We ran r²SCAN on NNaO3 [P4332] (partner: NaCl(001), face: (1 0 0)) and found that its work of adhesion to the (001) face of NaCl calculated with the r²SCAN meta-GGA is 0.13 J m⁻², its r2SCAN adhesion-to-cohesion ratio on the (001) surface of NaCl is 0.38 and its interfacial excess energy per unit area in contact with NaCl(001) at the r²SCAN level is 0.24 J m⁻².
We ran r²SCAN on CoO6RuSr2 [C2/m] and found that its mass per unit volume is 6.00 g/cm³, its energy above the convex hull of competing phases is 12 meV atom⁻¹ and its cohesion energy is 5.24 eV atom⁻¹.